Task: estimate the r2SCAN+U result for Co11VO16 in R-3m.
Answer: site magnetic moment (max.) 2.46 μ_B, magnetic polarization J 0.00 T and energy of the lowest non-ferromagnetic order relative to the ferromagnetic state -23 meV per magnetic atom

Task: estimate the PBE result for BaHfS3 in Pnma.
Answer: net magnetization 0.00 μB per atom

Q: What does PBE give for Co2Mn2W3O13 in Cmm2?
A: The formation energy per atom is -1.66 eV per atom.

Task: estimate the r²SCAN result for EuCO2Cl in C2/m.
Answer: formation energy per atom -2.21 eV per atom